Simulation summary

At the DFT-HSE06 level, interstitial Co in ZnTe (F-43m) (remark: a lower state may be missing; this method missed its lab check) shows a q_max (stable charge states) of 1 e. At the optB88-vdW//rev-vdW-DF2 level, zirconium diphosphide (Pnma) (remark: not checked against measurements) shows a free energy of formation from the elements (solid Zr + black phosphorus) at 200 °C, harmonic approximation of -0.998 eV/atom, a free energy of formation from the elements (solid Zr + black phosphorus) at 300 °C, harmonic approximation of -0.993 eV/atom and a free energy of formation from the elements (solid Zr + black phosphorus) at 400 °C, harmonic approximation of -0.988 eV/atom. According to scalar-relativistic r²SCAN, the Rh + Lu system (two neutral atoms in free space) (lowest-energy electronic solution found, classical scattering integral over the repulsive part of the pair potential, Lu impact on Rh at rest, energy as E_lab) (remark: not checked against measurements) has a nuclear stopping power per unit atomic number density at 270 eV of 583 eV Å², a nuclear stopping power per unit atomic number density at 810 eV of 1190 eV Å², a nuclear stopping power per unit atomic number density at 2700 eV of 2380 eV Å² and a nuclear stopping power per unit atomic number density at 8101 eV of 4050 eV Å². According to rev-vdW-DF2//r²SCAN+rVV10, the reaction Cu(NMe3)2* + 2 Cl* → Cu vacancy + CuCl2(NMe3)2(g) at a top Cu atom (originally bonded to 4 Cl) on CuCl2(001) (1.67 nm² cell) (remark: not checked against measurements; a lower magnetic state may exist; a state may be metastable; its electronic state is in doubt) has an energy required for desorption of the etch product of 1.47 eV. At the LAK + Landauer transport level, P at the Σ3(111)[11̄0] coherent twin boundary in fcc Rh (sitting substitutionally on Rh positions, solute excess counted as 5.33 solute atoms per nm²) (remark: the same calculation in r2SCAN missed its lab check on pure metals' clean boundaries; may not be converged) shows a RA_doped − RA_clean of 0.257 fΩ m², a RA product of 0.325 fΩ m², a mean electron reflectivity of 42.0 % and an area-normalized Landauer conductance of 1.294 ×10¹⁵ S/m². According to DD-PBE0 on HSE06 geometries, Ga on Si's site in α-quartz SiO2 (P3221) (charge +1, spin 1, about C1 symmetry, nucleus: Si with 4 O at 1.58 to 1.69 Å, 1.69 Å from the atom with the most spin, the higher in isotropic coupling's size of 2 such) (remark: HSE06, which gave the structure, may spread the hole too far; the isotropic part lacks core polarization) has an A_iso(²⁹Si) of 17.5 MHz and an axial component b of the ²⁹Si hyperfine tensor (A∥ = a + 2b) of -0.45 MHz. According to r²SCAN+rVV10, a shorted capacitor of polar (Pca21) HfO2 (001) between Pt(111) electrodes (8 cation planes thick, fcc Pt strained to fit the film, abrupt single-domain model, polarization counted from cubic fluorite) (remark: this method missed its lab check; the electrode is strained by up to 6.2%; an electrode reconstructed; includes any change in the interface's bonding) has a ΔφBn on switching P from pointing toward the electrode to pointing away from it of -0.25 eV, an n-type SBH difference between polarization states (away from minus toward the electrode, scaled to large film thickness) of -0.23 eV and a λ_eff of -0.018 Å. At the r²SCAN+rVV10 level, polar orthorhombic (Pca21) Hf₀.₅Zr₀.₅O₂ with Zn on 6.25% of the cation sites and compensating vacancies on 3.12% of the O sites (fully relaxed, one Hf₁₅Zr₁₅Zn₂O₆₂ SQS, uniform shift-across (SA) switching path through Pbcm, O passing through the cation planes) (remark: this method missed its lab check; real films switch at far lower fields) shows a forward intrinsic coercive field (maximum-slope estimate from the switching path) of 20.4 MV/cm and an intrinsic Ec from the steepest slope of the path (backward) of 13.5 MV/cm. At the rev-vdW-DF2 level, the reaction CCHCHO* → CCHCO* + H* on Ru(0001) shows a TS C···H distance (bond cleavage) of 1.53 Å, an abs(ν_imag) at the TS, rigid slab of 711 cm⁻¹, a net adsorbate charge at the transition state from Bader analysis of -1.04 e and a ΔE_ZPE‡ for the forward reaction of -0.17 eV. At the HISS level, a near-interface interstitial H atom in the Al₂SiO₅-on-GaN(0001) stack (5.1 Å into the GaN from interface 2, the N face, (000-1), of GaN against Al2SiO5, bonded to 1 Ga + 1 N at charge +1, bonded to 3 Ga at charge -1) (remark: one site in one model; shallow levels aren't counted) shows a stable charge state q at EF = EV (GaN) of 1 e and a favored charge state under n-type-limit conditions, EF = EC of GaN of -1 e. According to B2GP-PLYP-D3(BJ)//ωB97X-D3(BJ), gaseous GeH3F (name: fluorogermane) (remark: not checked against measurements) has an adiabatic IE with rearrangement upon ionization of 10.15 eV. At the ωB97M-V/SMD//B3LYP-D4 level, Si-C bond oxidation by H₂O₂(aq) (low-k organosilicate, cluster model Si(OH)₃-CH₃) (3 additional explicit water molecules, 1 M etchant, stepwise oxidation) (remark: this method missed its lab check; the change with temperature is unreliable; probably too high, as this functional overestimates saddles with a long O-O bond) shows a Δ‡G at 80 °C (greatest increase from the reactants or any preceding local minimum) of 185.3 kJ mol⁻¹ and a log₁₀(k_TST/s⁻¹) per bond (80 °C, [etchant] = 1 M) of -14.5. At the RPBE ΔSCF on r²SCAN+rVV10 geometries level, an N atom (bonded to 3 C, and to Ir of the surface) of intact adsorbed NMe3 on pristine iridium (111) substrate (adsorbate coverage of 0.98 per nm²) (remark: not checked against measurements) shows a core-level N 1s binding-energy shift (relative to N bonded to 3 C in gaseous NMe3, after adding the adsorbate-free surface's work function) of 0.68 eV. At the r²SCAN-D4//ωB97X-D3(BJ) level, gaseous RuF3Cl (name: chlorotrifluororuthenium) (remark: not checked against measurements; a ground state's spin is unsure; an electronic state is unsure) shows a vertical ionization energy of 11.32 eV. At the transition-state theory on rev-vdW-DF2//r²SCAN+rVV10 (no better than guessing on published processes) level, the initial uptake of dicarbonyl(cyclopentadienyl)(ethyl)ruthenium with no inhibitor on amorphous Si₃N₄ bearing 4.3 NH₂ and 4.3 NH nm⁻² compared with amorphous SiO₂ bearing 4.1 OH nm⁻² (precursor partial pressure 10 Pa) (remark: this method missed its lab check on sticking probabilities; first steps on ideal surfaces, not a film's selectivity; one patch of a glass that a learned potential made; the limits are for a further step that takes 1 s or no time; the slab has a lower form; this approach missed its lab check on selectivity; uptake on SiO2 is rough) shows a lower bound on log10 of the Si₃N₄:SiO₂ uptake-rate ratio at 250 °C of -7.0, a lower bound on log10 of the Si₃N₄:SiO₂ uptake-rate ratio at 350 °C of -6.4, an upper limit of log10 of the uptake rate on Si₃N₄ over that on SiO₂ at 250 °C of -4.8 and an upper limit of log10 of the uptake rate on Si₃N₄ over that on SiO₂ at 350 °C of -4.2. According to DFT-HSE06, the Σ59 (553)[1-10] symmetric tilt grain boundary in diamond-cubic Ge (remark: not checked against measurements; may depend on the cell's size) has a grain boundary formation energy of 0.356 J/m².